Computed values

Task: estimate the DFT (LDA) result for a two-dimensional crystal of CdNi₂Br₆ (uniaxial strain of +2% in the sheet plane, transverse to the shortest primitive vector, no Poisson relaxation).
Answer: ionization potential 6.02 eV

Task: estimate the PBE+D3(BJ) result for WMo₃S₈ (P-6m2) (+1% biaxial strain parallel to (0001)).
Answer: a 3.182 Å, lattice constant c 24.12 Å, mass density 5.716 g/cm^3, mean nearest-neighbour (NN) spacing 2.408 Å, minimum first-shell distance around Mo 2.407 Å and maximum first-shell Mo–neighbour separation r_max 2.407 Å

Q: What does DFT (PBE) give for IrPt₂NiSi₄ (Pm) (+0.75% biaxial strain parallel to (100))?
A: The maximum first-shell Si–neighbour separation r_max is 2.803 Å and the strain perpendicular to the (100) plane is -0.540 %.

Q: What does SevenNet-0+D3(BJ) (machine-learned potential) give for Cu₂InAlO₄ (C2/m) (uniaxial strain ε = +1% along [100])?
A: The energy relative to the unstrained structure is 1.027 meV atom⁻¹ and the uniaxial stress (+ tensile, − compressive) is 2.838 GPa.

Task: estimate the SevenNet-0 (machine-learned potential) result for Ge₂SSe (R-3m).
Answer: ΔHf -0.17 eV/atom

Q: What does DFT (r2SCAN) give for BaFe₂HfO₆ (R32)?
A: The mass density is 7.203 g/cm^3, the mean nearest-neighbour (NN) spacing is 2.025 Å, the a is 5.541 Å, the lattice constant c is 13.62 Å and the mean distance between the barium site and the 3 closest atoms is 2.520 Å.

Task: estimate the PBE+D3(BJ) result for MgSnO₂ (P2₁/m) (+2.4% shear deformation between [001] and [010]).
Answer: energy relative to the unstrained structure 1.630 meV atom⁻¹ and τ 1.385 GPa

Task: estimate the DFT (r2SCAN) result for a two-dimensional crystal of molybdenum ditelluride (MoTe₂).
Answer: electron affinity 3.95 eV

Task: estimate the DFT (PBE) result for Ta2Ni2Ga (P4/mbm).
Answer: volume 14.6 Å3/atom

Task: estimate the PBE+U result for Sr₃CuCrO₆ (C2/c).
Answer: maximum local spin moment 2.890 μB

Q: What does DFT (r2SCAN) give for bcc Fe (Im-3m)?
A: The density of states within about 0.2 eV of the Fermi energy is 0.696 states/eV per atom, the ⟨vF⟩ is 4.465 10⁵ m/s, the spin polarization near the Fermi level is -50.03 % and the maximum local spin moment is 2.685 μB.
Experiment gives it an ordered moment of 2.175 μB (α, for Fe, 300 K, spin moment).

Q: What does DFT (PBEsol) give for TaVN₂ (P-6)?
A: The volume is 10.1 Å3/atom.